Simulation summary

Q: What does PBE0 give for cubic perovskite potassium manganese fluoride (Pm-3m)?
A: The formation energy is -2.96 eV/atom.

Q: What does revPBE give for Lu (P63/mmc)?
A: The P-wave velocity is 2.94 km s⁻¹, the transverse sound speed cT is 1.76 km s⁻¹ and the Debye temperature is 186 K.
As measured, Lu (P63/mmc) has a longitudinal speed of sound of 2.765 km/s (293 K), a transverse speed of sound of 1.574 km/s (293 K) and a Debye temperature of 166 K (298 K).

Task: estimate the HSE06+D3 result for skutterudite CeP12Ru4.
Answer: formation energy -0.96 eV/atom

Task: estimate the PBE+U result for PdCrO2 (R-3m).
Answer: effective isotropic shear modulus μ 66.5 GPa, effective isotropic Young modulus Y 176 GPa, aggregate Poisson's ratio 0.325, elastic stiffness constant C11 228 GPa, elastic stiffness constant C12 93.7 GPa and elastic stiffness constant C13 121 GPa